- Al₅BN₃As₃ [P3m1], O_N (site 1 of 3), 1 in 12: r²SCAN+rVV10 substitution energy -0.7 eV